Simulation summary

Calculations on an In atom (bonded to 4 O; to 5 O without the defect; 2.28 Å from the defect) at an O vacancy (charge +2; the missing O was bonded to 2 In and 1 Ga; nearest metals In at 2.3 Å, In at 2.3 Å, Ga at 3.2 Å, Ga at 3.3 Å and Ga at 3.3 Å) in non-crystalline In–Ga–Zn oxide with [In]:[Ga]:[Zn] = 1:1:2 with LAK on r²SCAN geometries (remark: such values missed their lab check, which had only other elements; a learned potential made the glass; includes a lasting rearrangement of the glass) yield a ¹¹⁵In NMR quadrupolar coupling parameter C_Q of -233 MHz.
Calculations on an In atom (bonded to 5 O; 2.83 Å from the defect) at an O vacancy (charge +2; the missing O was bonded to 2 In and 2 Zn; nearest metals Zn at 2.4 Å, In at 2.5 Å, Zn at 2.7 Å, In at 2.8 Å and Zn at 2.9 Å) in indium zinc oxide (amorphous, 1 In per 1 Zn) with HSE06 on r²SCAN geometries (remark: such values missed their lab check, which had only other elements; a learned potential made the glass) yield a ¹¹⁵In NMR quadrupolar coupling parameter C_Q of -101 MHz.
With HSE06 on r²SCAN geometries, we obtain for an In atom (bonded to 6 O; 2.57 Å from the defect) at interstitial H (charge +1; as a hydroxyl; nearest metals In at 2.6 Å, In at 2.6 Å, In at 2.6 Å, In at 2.8 Å and In at 3.4 Å) in amorphous In-Zn oxide (In:Zn = 5:1) (remark: such values missed their lab check, which had only other elements; a learned potential made the glass) a ¹¹⁵In NMR quadrupolar coupling parameter C_Q of 109 MHz.
Calculations on an In atom (bonded to 6 O; 3.40 Å from the defect) at interstitial H (charge -1; as a hydroxyl; nearest metals Ga at 2.4 Å, In at 2.8 Å, Ga at 2.9 Å, Ga at 3.1 Å and Ga at 3.4 Å) in amorphous In-Ga oxide (In:Ga = 1:2) with HSE06 on r²SCAN geometries (remark: such values missed their lab check, which had only other elements; a learned potential made the glass; metals trap two of the electrons, and in HSE06 such forms are almost never as stable as charge +1) yield a ¹¹⁵In NMR quadrupolar coupling parameter C_Q of 336 MHz.
With LAK on r²SCAN geometries, we obtain for an In atom (neighbours O at 2.11, 2.13, 2.15, 2.24, 2.25 and 2.39 Å; nearest metal In at 3.35 Å; 3.11 Å from the defect) at interstitial H (charge +1; as a hydroxyl; nearest metals Ga at 2.4 Å, In at 2.6 Å, Ga at 2.9 Å, In at 2.9 Å and In at 3.1 Å) in indium gallium oxide (amorphous, 2 In per 1 Ga) (remark: such values missed their lab check, which had only other elements; a learned potential made the glass) a ¹¹⁵In NMR quadrupolar coupling parameter C_Q of 194 MHz and an asymmetry parameter η of the electric field gradient tensor of 0.47.
With HSE06 on r²SCAN geometries, we obtain for an In atom (bonded to 6 O at 2.12 to 2.19 Å) in non-crystalline In–Ga–Zn oxide with [In]:[Ga]:[Zn] = 10:1:1 (melt-quench model no. 6, without defects) (remark: such values missed their lab check, which had only other elements; a learned potential made the glass) a ¹¹⁵In NMR quadrupolar coupling parameter C_Q of 92 MHz.
With HSE06 on r²SCAN geometries, we obtain for an In atom (bonded to 5 O at 2.04 to 2.27 Å) in non-crystalline In–Ga–Zn oxide with [In]:[Ga]:[Zn] = 1:4:1 (melt-quench model no. 7, without defects) (remark: such values missed their lab check, which had only other elements; a learned potential made the glass; the sign means little, as η is near 1) a ¹¹⁵In NMR quadrupolar coupling parameter C_Q of -112 MHz.
Calculations on an In atom (bonded to 5 O; to 6 O without the defect; 2.40 Å from the defect) at an O vacancy holding one H (charge -1; as H on metal; the missing O was bonded to 1 In, 1 Ga and 2 Zn; nearest metals Ga at 1.8 Å, Zn at 2.1 Å, In at 2.4 Å, Zn at 2.7 Å and Ga at 3.2 Å) in non-crystalline In–Ga–Zn oxide with [In]:[Ga]:[Zn] = 3:2:1 with HSE06 on r²SCAN geometries (remark: such values missed their lab check, which had only other elements; a learned potential made the glass; it may ionize in a larger cell; metals trap two of the electrons, and in HSE06 such forms are almost never as stable as charge +1) yield a ¹¹⁵In NMR quadrupolar coupling parameter C_Q of -218 MHz.